Simulation summary

We ran r2SCAN molecular dynamics on the recoil ejection of Ge from the surface of bare Ge(111), with adatoms and rest atoms (2×2) (kick along the outward normal to the Ge atom, which has 3 Ge-Ge bonds to the surface and lies 0.73 Å below the highest atom, 1.66 nm² cell at 0 K, one trajectory after a recoil of 6.187 eV) and found that its E_⊥(Ge) at t = 14.36 fs is 5.27 eV, its E_⊥(Ge) at t = 27.13 fs is 3.80 eV, its E_⊥(Ge) at t = 46.28 fs is 2.13 eV, its E_⊥(Ge) at t = 72.24 fs is 1.14 eV, its E_⊥(Ge) at t = 106.53 fs is 0.67 eV and its E_⊥(Ge) at t = 142.53 fs is 0.48 eV.